Task: estimate the DFT (r2SCAN) result for tetragonal HfIr2Cu (No. 123).
Answer: density of states within about 0.2 eV of the Fermi level 0.803 states/eV per atom and mean Fermi velocity 3.118 10⁵ m/s

Task: estimate the SCC-DFTB (tight binding) result for fcc silver (+1.6% uniaxial strain along [111]).
Answer: density of states within about 0.2 eV of the Fermi level 0.338 states/eV per atom, mean Fermi velocity 11.66 10⁵ m/s, energy relative to the unstrained cell 1.291 meV/atom and uniaxial stress, positive in tension 1.468 GPa

Task: estimate the DFT-PBEsol result for orthorhombic La2IrPd (No. 38).
Answer: density of states within about 0.2 eV of the Fermi level 0.545 states/eV per atom, mean Fermi velocity 5.403 10⁵ m/s, shear modulus (Hill average) 23.25 GPa, Young's modulus (Hill average) 64.24 GPa, Drude plasma energy (mean over directions) 4.482 eV and resistivity times mean free path, ρλ (mean over directions) 14.52 10⁻¹⁶ Ω m²

Q: What does LDA (VWN) give for CrB2 (R-3m)?
A: The density of states within about 0.2 eV of the Fermi level is 0.415 states/eV per atom.

Task: estimate the DFT (r2SCAN) result for tetragonal CaY2InN (No. 123).
Answer: density of states within about 0.2 eV of the Fermi level 0.129 states/eV per atom

Task: estimate the hybrid DFT (HSE06) result for alpha-Sn (Fd-3m).
Answer: density of states within about 0.2 eV of the Fermi level 0.011 states/eV per atom

Q: What does DFT (LDA) give for trigonal LaZrCo2Si2 (No. 164)?
A: The density of states within about 0.2 eV of the Fermi level is 0.822 states/eV per atom.

Task: estimate the r²SCAN+SOC result for tetragonal BaCuZn3 (No. 107).
Answer: density of states within about 0.2 eV of the Fermi level 0.565 states/eV per atom

Q: What does DFT (r2SCAN) give for tetragonal Y4Ru3In (No. 123)?
A: The density of states within about 0.2 eV of the Fermi level is 0.555 states/eV per atom.

Q: What does DFT (r2SCAN) give for L12 ZrRh3 (No. 221)?
A: The density of states within about 0.2 eV of the Fermi level is 0.808 states/eV per atom and the mean Fermi velocity is 4.698 10⁵ m/s.

Task: estimate the hybrid DFT (HSE06) result for hexagonal IrGa (No. 194).
Answer: density of states within about 0.2 eV of the Fermi level 0.134 states/eV per atom

Task: estimate the DFT (r2SCAN) result for tetragonal tetrapalladium sulfide (No. 114) (+2% uniaxial strain along [110], other dimensions held).
Answer: density of states within about 0.2 eV of the Fermi level 0.519 states/eV per atom, energy relative to the unstrained cell 3.859 meV/atom and uniaxial stress, positive in tension 3.969 GPa

Task: estimate the r²SCAN+rVV10 result for orthorhombic Ti4PdAg (No. 65).
Answer: density of states within about 0.2 eV of the Fermi level 0.518 states/eV per atom

Task: estimate the optB88-vdW result for tetragonal Pt2AuAl (No. 123).
Answer: density of states within about 0.2 eV of the Fermi level 0.163 states/eV per atom, shear modulus (Hill average) 73.01 GPa, Young's modulus (Hill average) 194.7 GPa, elastic constant C11 268.2 GPa, elastic constant C12 137.9 GPa and elastic constant C13 169.0 GPa

Q: What does vdW-DF2 give for monoclinic Ru3Al5 (No. 10)?
A: The density of states within about 0.2 eV of the Fermi level is 0.576 states/eV per atom.

Task: estimate the DFT (LDA) result for D019 WIr3 (No. 194) (remark: doubtful).
Answer: density of states within about 0.2 eV of the Fermi level 0.611 states/eV per atom

Task: estimate the WC result for tetragonal Ni2AuCd (No. 123).
Answer: density of states within about 0.2 eV of the Fermi level 1.028 states/eV per atom and mean Fermi velocity 2.786 10⁵ m/s

Q: What does DFT-PBEsol give for RhCu2Al (P4/mmm)?
A: The density of states within about 0.2 eV of the Fermi level is 0.244 states/eV per atom, the mean Fermi velocity is 6.390 10⁵ m/s, the shear modulus (Hill average) is 80.27 GPa, the Young's modulus (Hill average) is 210.4 GPa, the Drude plasma energy (mean over directions) is 5.366 eV and the Drude plasma energy (in the basal plane) is 6.088 eV.

Task: estimate the DFT (LDA) result for trigonal SrMgCd2Zn2 (No. 164).
Answer: density of states within about 0.2 eV of the Fermi level 0.454 states/eV per atom

Task: estimate the optPBE-vdW result for hexagonal Ru4RhPt (No. 187).
Answer: density of states within about 0.2 eV of the Fermi level 1.161 states/eV per atom

Q: What does DFT (r2SCAN) give for tetragonal CaPdAl6 (No. 123) (-2.4% biaxial strain in the (001) plane)?
A: The density of states within about 0.2 eV of the Fermi level is 0.279 states/eV per atom and the mean in-plane stress, positive in tension is -2.442 GPa.

Task: estimate the hybrid DFT (HSE06) result for tetragonal RhCu8 (No. 139).
Answer: density of states within about 0.2 eV of the Fermi level 0.284 states/eV per atom

Task: estimate the optB88-vdW result for tetragonal LiNi2P2 (No. 139).
Answer: density of states within about 0.2 eV of the Fermi level 0.530 states/eV per atom

Q: What does DFT-PBEsol give for tetragonal FeMn3Al4 (No. 123) (remark: doubtful: it relaxed to a cell whose proportions differ from the given one's by over 8%)?
A: The density of states within about 0.2 eV of the Fermi level is 0.727 states/eV per atom, the spin polarisation near the Fermi level is -41.52 %, the shear modulus (Hill average) is 81.01 GPa, the Young's modulus (Hill average) is 207.0 GPa, the elastic constant C11 is 279.4 GPa and the elastic constant C12 is 96.14 GPa.

Q: What does r²SCAN+rVV10 give for rhombohedral Ca2Ir3As (No. 166)?
A: The density of states within about 0.2 eV of the Fermi level is 0.466 states/eV per atom.

Task: estimate the DFT (r2SCAN) result for orthorhombic Ta3MoSnP3 (No. 38) (on the lattice of Ta3MoAsP3).
Answer: density of states within about 0.2 eV of the Fermi level 0.365 states/eV per atom

Task: estimate the DFT (r2SCAN) result for trigonal Mo3AlNi2 (No. 156).
Answer: density of states within about 0.2 eV of the Fermi level 0.884 states/eV per atom

Q: What does DFT-PBEsol give for Sc3S2 (R-3m) (+6.75% shear strain between [11-20] and [0001])?
A: The density of states within about 0.2 eV of the Fermi level is 0.938 states/eV per atom, the energy relative to the unstrained cell is 13.63 meV/atom and the shear stress is 3.295 GPa.

Q: What does mBEEF give for hexagonal SrPt2Cd3 (No. 191)?
A: The density of states within about 0.2 eV of the Fermi level is 0.358 states/eV per atom.

Q: What does DFT-PBEsol give for tetragonal ZrAuGe2 (No. 129)?
A: The density of states within about 0.2 eV of the Fermi level is 0.428 states/eV per atom, the shear modulus (Hill average) is 57.58 GPa, the Young's modulus (Hill average) is 150.5 GPa, the elastic constant C11 is 190.0 GPa, the elastic constant C12 is 118.7 GPa and the elastic constant C13 is 94.39 GPa.

Q: What does WC give for orthorhombic ordered W0.5Mo0.5O2 (No. 44)?
A: The density of states within about 0.2 eV of the Fermi level is 0.466 states/eV per atom.

Q: What does r²SCAN-L give for ThSi2-type yttrium disilicide (+1.5% biaxial strain in the (001) plane)?
A: The density of states within about 0.2 eV of the Fermi level is 0.449 states/eV per atom, the energy relative to the unstrained cell is 2.031 meV/atom and the mean in-plane stress, positive in tension is 0.924 GPa.